First-principles data

r²SCAN+rVV10 run on amorphous Hf65Al27Si8 oxide (remark: a learned potential made the glass) finished: harmonic heat capacity (100 K) = 0.128 J/(g K), harmonic heat capacity (150 K) = 0.196 J/(g K), harmonic heat capacity (200 K) = 0.253 J/(g K), harmonic heat capacity (250 K) = 0.297 J/(g K), harmonic heat capacity (300 K) = 0.330 J/(g K), harmonic heat capacity (400 K) = 0.374 J/(g K)
r²SCAN+rVV10 run on amorphous Al0.38Hf0.32Sc0.16Ta0.14O1.8 (remark: a learned potential made the glass) finished: harmonic heat capacity (500 K) = 0.470 J/(g K), harmonic heat capacity (600 K) = 0.490 J/(g K)
r²SCAN+rVV10 run on amorphous Sn75W13In12 oxide (remark: a learned potential made the glass) finished: harmonic heat capacity (100 K) = 0.153 J/(g K), harmonic heat capacity (150 K) = 0.227 J/(g K), harmonic heat capacity (200 K) = 0.284 J/(g K), harmonic heat capacity (250 K) = 0.327 J/(g K), harmonic heat capacity (300 K) = 0.359 J/(g K), harmonic heat capacity (400 K) = 0.401 J/(g K)
r²SCAN+rVV10 run on amorphous Ge0.72La0.05Te0.23O1.975 (remark: a learned potential made the glass) finished: harmonic heat capacity (500 K) = 0.537 J/(g K), harmonic heat capacity (600 K) = 0.559 J/(g K)